First-principles data

With r2SCAN meta-GGA, we obtain for a (1 0 0)-oriented surface of LaPd2Sb2 (space group #129) (7.0 Å thick) a density of states within about 0.2 eV of the Fermi level of 0.484 states/eV per atom. With revPBE+D3(BJ), we obtain for a (0001)-oriented surface of Cu3Ga (space group #194) (8.5 Å thick) a density of states within about 0.2 eV of the Fermi level of 0.358 states/eV per atom. Calculations on a (1 1 0)-oriented surface of PtPdSi (space group #216) (10.1 Å thick) with DFT (PBE) yield a density of states within about 0.2 eV of the Fermi level of 0.396 states/eV per atom. Calculations on a (11-20)-oriented surface of TiV3Al2C2 (space group #156) (5.8 Å thick) with r2SCAN meta-GGA yield a density of states within about 0.2 eV of the Fermi level of 0.602 states/eV per atom. Calculations on a (1 0 0)-oriented surface of RuB2-type OsB2 (8.6 Å thick) with DFT (PBE) yield a density of states within about 0.2 eV of the Fermi level of 0.233 states/eV per atom. With DFT (PBE), we obtain for a (11-20)-oriented surface of WTi3C4 (space group #166) (4.6 Å thick) a density of states within about 0.2 eV of the Fermi level of 0.547 states/eV per atom. With DFT (PBE), we obtain for Ti3MoN2 (space group Imm2) a density of states within about 0.2 eV of the Fermi level of 0.698 states/eV per atom. With revPBE+D3(BJ), we obtain for an isolated sheet of AuBiAsBr (space group #160) (1L) a density of states within about 0.2 eV of the Fermi level of 0.131 states/eV per atom. With DFT-LDA, we obtain for a (1 0 0)-oriented surface of TiSi (space group #65) (7.2 Å thick) (remark: doubtful) a density of states within about 0.2 eV of the Fermi level of 0.692 states/eV per atom. With r2SCAN meta-GGA, we obtain for a (10-10)-oriented surface of BaCu (space group #194) (7.7 Å thick) a density of states within about 0.2 eV of the Fermi level of 0.720 states/eV per atom. Calculations on In (space group I4/mmm) with DFT (PBEsol) yield a density of states within about 0.2 eV of the Fermi level of 0.443 states/eV per atom and a mean Fermi velocity of 15.25 10⁵ m/s. With r2SCAN meta-GGA, we obtain for a (1 1 0)-oriented surface of α-Sn (space group #227) (18.8 Å thick hydrogen-passivated film) (remark: doubtful) a density of states within about 0.2 eV of the Fermi level of 0.012 states/eV per atom.